{"compound": "diamond cubic Si", "space_group": "Fd-3m", "system": "interstitial Sc, net spin 2 μB at charge +1 and 3 μB at charge 0", "method": "HISS", "remark": "the spin is unsure; such values missed their lab check", "relaxation energy in charge state +1, from the equilibrium geometry of charge state 0 [eV]": 0.06, "Huang–Rhys factor S for relaxation in charge state +1 from the geometry of charge state 0": 2.2, "ħω_eff, charge state q = +1, along the +1/0 configuration coordinate [meV]": 29, "relaxation energy in charge state 0, from the equilibrium geometry of charge state +1 [eV]": 0.06, "Huang–Rhys factor S for relaxation in charge state 0 from the geometry of charge state +1": 1.9, "ħω_eff, charge state q = 0, along the +1/0 configuration coordinate [meV]": 28}
{"compound": "OH adsorbed on hydroxylated β-Ga2O3(010), with 5.8 terminal OH and 5.8 bridging OH per nm²", "system": "not dissociated, surface concentration 0.73E14 cm-2", "method": "ωB97M-V//r2SCAN+rVV10", "remark": "not checked against measurements", "electronic adsorption energy ΔE_ads, exothermic negative [eV]": -0.71}
{"compound": "Ru", "space_group": "P63/mmc", "system": "B trapped at a vacancy, B next to 8 Ru, including the vacancy's formation, B taken from B2H6 with release of H2", "method": "r²SCAN", "remark": "not checked against measurements", "dissolution energy neglecting zero-point vibrations [eV]": 2.12, "E_sol (with ZPE) [eV]": 1.73}
{"compound": "Pca2₁ HfO2 with 9.38% Ce on the cation sites", "system": "σ = 0, Hf29Ce3O64 SQS (one configuration), lowest path found for P reversal of 32 f.u., no constraint on the path", "method": "HSE06 on r2SCAN+rVV10 geometries", "remark": "not checked against measurements", "ferroelectric switching energy barrier [meV per formula unit]": 68.1}
{"compound": "Hf(OiPr)4 adsorbed on bare W(110)", "system": "not dissociated, surface concentration 0.67E14 cm-2", "method": "r2SCAN+rVV10", "shortest Hf-W bond length between adsorbate and surface [angstrom]": 2.77, "shortest O-W bond length between adsorbate and surface [angstrom]": 2.08, "largest change in Hf-O bond length on adsorption [angstrom]": 0.237, "largest change in C-O bond length on adsorption [angstrom]": 0.037, "largest change in C-H bond length on adsorption [angstrom]": 0.017}
{"compound": "(100) slab in vacuum with 6 cation layers cleaved from bulk θ-Al2O3 (space group C2/m)", "system": "indices defined for lattice constants 11.8, 2.9, 5.6 Å, nothing adsorbed", "method": "r2SCAN+rVV10", "remark": "not checked against measurements; the k-mesh can miss a band edge", "bulk-referenced electron affinity (average of the two surfaces) [eV]": 1.47}
{"compound": "gaseous PFCl⁻", "system": "singlet, anion of: chlorofluorophosphorus", "method": "B2GP-PLYP-D3(BJ)//ωB97X-D3(BJ)", "E(triplet) − E(singlet) [eV]": 0.31}
{"compound": "O_i in amorphous InGaZnO4 with a low mass density of 5.24 g/cm³", "system": "peroxide site, bond lengths at q = 0: O–In 2.18 and 2.21 Å on one end, O–Ga 1.96 Å and O–In 2.22 Å on the other", "method": "r²SCAN", "remark": "a learned potential made the glass; not checked against measurements, and a related check on crystals missed; the RPA puts such levels lower in energy; one site in one model", "trap depth E_c − E_t (-2/0) [eV]": 1.22}
{"compound": "the gas-phase oxidative addition Co(CO)3 + H2 → CoH2(CO)3", "method": "ωB97M-V//ωB97X-D3(BJ)", "remark": "this method missed its lab check on activation energies; a lower saddle may exist", "transition-state enthalpy at 298 K (relative to the separated reactants, doublet path, step 2 of 2) [kJ/mol]": 29.3}
{"compound": "amorphous In2O3", "system": "O atom (bonded to 3 In; to 4 In without the defect; 1.65 Å from the defect) at interstitial H (charge -1; as a hydroxyl; nearest metals In at 2.3 Å, In at 2.6 Å, In at 2.7 Å, In at 2.8 Å and In at 3.0 Å)", "method": "r²SCAN", "remark": "not checked against measurements; a learned potential made the glass; it may ionize in a larger cell; metals trap two of the electrons, and in HSE06 such forms are almost never as stable as charge +1; includes a lasting rearrangement of the glass; without the cell's charged background, about 0.2 eV higher per unit of positive charge; with the core hole its sign may differ", "initial-state O 1s core-level binding energy shift relative to the O average in the defect-free film [eV]": -0.08, "initial-state O 1s core-level binding energy shift relative to the same atom in the defect-free structure [eV]": -0.53}
{"compound": "zircon-type hafnium orthosilicate", "system": "silicon on the hafnium site (SiHf), charge +1, spin 1/2, about C1 symmetry, nucleus: Si with 4 O at 1.57 to 1.67 Å, 1.67 Å from the atom with the most spin", "method": "DD-PBE0 on HSE06 geometries", "remark": "a lower, rearranged state exists", "spin-up minus spin-down electron count in the atom's Voronoi cell [electrons]": -0.014}
{"compound": "ZrIn3", "space_group": "I4/mmm", "system": "r2SCAN structure", "method": "r2SCAN + SOC + Boltzmann transport with a constant mean free path", "remark": "the same calculation in r2SCAN missed its lab check; so anisotropic that a polycrystal's value can lie far from the mean", "ordinary Hall effect (OHE) coefficient in a weak a-axis magnetic field at 295 K (negative for electrons) [×10⁻¹⁰ m³/C]": -1.31, "low-field ordinary Hall coefficient R_H at 295 K for B ∥ c [×10⁻¹⁰ m³/C]": -0.830, "295 K ordinary Hall coeff. (low field, avg. over directions, − for electrons, + for holes) [×10⁻¹⁰ m³/C]": -1.15}
{"compound": "product complex of the gas-phase reaction Hf(CH3O)(MeCp)2(CH3) + Si(NH2)4 → Hf(MeCp)2(CH3)(NH2) + Si(NH2)3(OCH3)", "system": "singlet; second reactant: a molecular model of an amino group; surface modeled: silicon nitride", "method": "PBE0-D3(BJ)//ωB97X-D3(BJ)", "remark": "not checked against measurements", "ΔH(298 K) relative to separated reactants [kJ mol⁻¹]": -19.8}
{"compound": "unsupported 8-cation-layer HfO2 (011) slab cleaved from the monoclinic P21/c phase", "system": "2 H2O adsorbed on each surface per 37 Å² cell", "method": "one-shot HSE06 on r2SCAN+rVV10 orbitals and geometries", "remark": "this method missed its lab check; sensitive to the arrangement of H; the k-mesh can miss a band edge", "ionization energy (IE) from the bulk VBM to the mean vacuum level of the two faces [eV]": 7.51}
{"compound": "tin triphosphide", "space_group": "R-3m, rhombohedral", "system": "at the r2SCAN equilibrium geometry", "method": "LAK + Boltzmann transport with a constant mean free path", "remark": "the same calculation in r2SCAN missed its lab check", "apparent charge-carrier density from the modulus of the mean Hall constant at 295 K [×10²² cm⁻³]": 2.79, "Hall mobility per nanometre of carrier mean free path (T = 295 K) [cm² V⁻¹ s⁻¹]": 0.806}
{"compound": "the gas-phase ion-pair formation e⁻ + AgS → Ag⁺ + S⁻ + e⁻", "method": "ωB97M-V//ωB97X-D3(BJ)", "remark": "not checked against measurements", "thermodynamic threshold (T = 0 K) [eV]": 7.55}
{"compound": "Mg/Sb co-substituted rutile TiO2 (1 Mg and 2 Sb per 8 f.u., each replacing one Ti)", "system": "stress-free Imm2 phase, lowest-energy configuration sampled, parent rutile axes ordered a ≤ b", "method": "PBEsol", "remark": "not checked against measurements; its symmetry isn't settled; undoped rutile TiO2 comes out much too soft; includes local shifts around the defects", "mean Ti polar displacement ⟨u_a⟩ [angstrom]": 0.000, "average polar displacement of Ti along b [angstrom]": 0.000, "mean Ti polar displacement along the c axis [angstrom]": 0.037}
{"compound": "5 Mo atoms clustered on an α-cristobalite SiO2(101) surface having 4.9 single surface hydroxyls (one OH per Si) per nm²", "system": "minimum-energy piled-up or vertical arrangement", "method": "r2SCAN+rVV10", "remark": "may include a change of the surface itself", "shortest Mo-Mo bond length in the cluster [angstrom]": 2.23, "shortest bond length to surface O [angstrom]": 2.13, "net atomic charge summed over the cluster, Bader method [e]": 0.88, "cluster net spin magnetic moment from Hirshfeld analysis [μ_B]": 0.0, "cluster/support interaction energy with the isolated cluster kept at its adsorbed geometry (positive for attraction) [eV]": 2.93}
{"compound": "4H-carborundum", "space_group": "P63mc, hexagonal", "system": "oxygen interstitial defect complexed with aluminum replacing silicon (O_i–Al_Si), 4H polytype, charge 0, spin 1/2, on the quasi-cubic site of Si, about Cs symmetry, nucleus: Al with 1 O at 1.86 Å and 4 C at 1.93 to 2.36 Å, part of the defect, 2.36 Å from the atom with the most spin", "method": "HSE06", "remark": "the isotropic part lacks core polarization", "a_iso(²⁷Al) [MHz]": -10.5, "²⁷Al dipolar hyperfine coupling b (A_∥ = a_iso + 2b) [MHz]": 0.94}
{"compound": "amorphous Ga-Zn oxide (Ga:Zn = 1:5)", "system": "Zn atom (neighbours O at 1.96, 1.97, 1.99 and 2.03 Å; nearest metal Zn at 2.63 Å; 2.59 Å from the defect) at interstitial H (charge +1; as a hydroxyl; nearest metals Zn at 2.4 Å, Zn at 2.6 Å, Zn at 2.6 Å, Zn at 2.6 Å and Zn at 2.7 Å)", "method": "HSE06 on r2SCAN geometries", "remark": "such values missed their lab check; a learned potential made the glass", "nuclear quadrupole coupling constant C_Q of ⁶⁷Zn [MHz]": 14.5, "EFG asymmetry parameter η": 0.14}
{"compound": "a free-standing (001) film of 8 cation layers cut from monoclinic (P21/c) Hf0.5Zr0.5O2", "system": "Hf and Zr in alternate planes, with 2 H2O taken up on each face per 27 Å² cell", "method": "one-shot HSE06 on r2SCAN+rVV10 orbitals and geometries", "remark": "not checked against measurements", "ΔE vs. bulk m-phase (P21/c) and free H2O at 0 K [meV per cation]": 6.1, "energy of the uncleaved crystal above the bulk monoclinic phase (space group P21/c) [meV per cation]": 0.1}
{"compound": "amorphous phase of In-Ga-Zn-O with 10:1:1 cation stoichiometry", "system": "In atom (bonded to 5 O; 3.95 Å from the defect) at an O vacancy holding one H (charge +1; as H on metal; the missing O was bonded to 2 In, 1 Ga and 1 Zn; nearest metals In at 2.1 Å, Zn at 2.2 Å, In at 2.2 Å, Ga at 2.4 Å and In at 3.6 Å)", "method": "r²SCAN", "remark": "such values missed their lab check, which had only other elements; a learned potential made the glass", "QCC C_Q for In-115 [MHz]": 195, "EFG asymmetry parameter η": 0.41}
{"compound": "manganese on the Ni sublattice at the Σ3 (111)[1-10] symmetric tilt grain boundary in NiAl with the CsCl structure", "system": "number of solute atoms per unit GB area = 1.76 nm⁻²", "method": "PBEsol + Landauer transport", "remark": "the same calculation in r2SCAN missed its lab check on pure metals' clean boundaries; what a magnetic solute adds depends strongly on the functional; may not be converged", "spin-up areal resistance [fΩ m²]": 1.49, "spin-down specific resistance [fΩ m²]": 2.58}
{"compound": "the gas-phase ligand exchange Zn(C2H5)2 + AlH3 → ZnH(C2H5) + AlH2(C2H5)", "method": "collision-limit rate theory on r2SCAN-D4//ωB97X-D3(BJ)", "remark": "not checked against measurements; no saddle was found, and the real rate may be far lower", "upper limit to log₁₀ k at 100 °C (high-pressure limit, k in cm³ molecule⁻¹ s⁻¹)": -9.3, "upper limit to log₁₀ k at 200 °C (high-pressure limit, k in cm³ molecule⁻¹ s⁻¹)": -9.3, "upper limit to log₁₀ k at 300 °C (high-pressure limit, k in cm³ molecule⁻¹ s⁻¹)": -9.3, "upper limit to log₁₀ k at 400 °C (high-pressure limit, k in cm³ molecule⁻¹ s⁻¹)": -9.2}
{"compound": "adsorbed HCO on the iridium (111) surface already bearing 1.9 methylcyclopentadienyl groups per square nanometer", "system": "slab cell with a surface area of 1.61 nm²", "method": "optB88-vdW//rev-vdW-DF2", "remark": "the same calculation in rev-vdW-DF2 missed its lab check on clean surfaces", "ΔE_form with CH4, H2O and H2 gases as the energy reference [eV]": 1.15}
{"compound": "ClF3 adsorbed on AlN(0001), with NH2 on three in four of the top Al atoms and NH3 on the rest", "system": "coverage 1.00 per nm², intact", "method": "r2SCAN+rVV10", "remark": "the slab has an unscreened polarization field; at best metastable, as a reacted form is lower in r2SCAN+rVV10", "Bader charge on the adsorbate (net, positive for electron loss) [e]": -0.39, "adsorption-induced vacuum level shift [eV]": 1.29}
{"compound": "Σ43 (335)[1-10] symmetric tilt grain boundary in fluorite NiSi2", "method": "RPBE", "remark": "not checked against measurements", "work of separation [J/m^2]": 1.31}
{"compound": "TiPt8", "space_group": "I4/mmm, tetragonal", "method": "RPBE + Boltzmann transport", "remark": "the same calculation in r2SCAN missed its lab check", "a-axis phonon-limited resistivity at 373 K [μΩ-cm]": 17.3, "phonon-limited electrical resistivity along c at 373 K [μΩ-cm]": 15.3, "direction-averaged phonon-limited resistivity at 373 K [μΩ-cm]": 16.6}
{"compound": "R3m InGaZnO4 with 11.1% of the Ga atoms replaced by Ge (1.4×10²¹ cm⁻³)", "system": "layered Ga/Zn ordering, periodically repeated neutral impurities, r2SCAN lattice of the pure host crystal, spin-orbit coupling not included", "method": "LAK on r2SCAN geometries", "remark": "not checked against measurements", "penetration of the Fermi level into the rigid conduction band of the undoped host filled with as many electrons [eV]": 1.309, "N(E_F) of the undoped host with rigid bands filled to the same electron concentration [per eV per cm³]": 2.1e+21}
{"compound": "tetragonal (P42/nmc) Hf0.5Zr0.5O2 with Y on 6.25% of the cation sites, compensating vacancies on 1.56% of the O sites and uncompensated vacancies on 1.56% of the O sites", "system": "stress-free, one quasi-random Hf15Zr15Y2O62 cell", "method": "r2SCAN+rVV10", "effective coordination number of oxygen": 3.4, "average first-shell bond length of O [angstrom]": 2.157}
{"compound": "gaseous WOCl4(AsH3)", "system": "name: (arsine)tetrachlorooxotungsten", "method": "ωB97M-V without VV10//ωB97X-D3(BJ)", "remark": "not checked against measurements", "mean electronic polarisability at zero frequency [Å3]": 20.6}
{"compound": "the reaction Pt(CH3)2(CO)2* → Pt(CH3)(CO)2* + CH3* on Si-terminated PtSi(011) (axes b < a < c)", "method": "harmonic transition-state theory on RPBE//rev-vdW-DF2", "remark": "it probably has a faster way to split", "decadic logarithm of the forward rate coefficient in s⁻¹ at 200 °C": 7.5, "decadic logarithm of the forward rate coefficient in s⁻¹ at 300 °C": 8.3, "decadic logarithm of the forward rate coefficient in s⁻¹ at 400 °C": 8.8, "base-10 logarithm of the per-site reverse rate constant in s⁻¹ at 300 °C and unit coverages": -5.8, "log10 of the reactive sticking coefficient at 300 °C": -8.2}